{"compound": "Pd5As2Se8", "space_group": "C2/c", "system": "temperature: 600, bands: hse06, doping: 19", "method": "Boltzmann transport in two models of scattering (r²SCAN's bands fitted to HSE06's, with spin-orbit coupling)", "two-signed thermopower at 600 K [μV/K]": 220}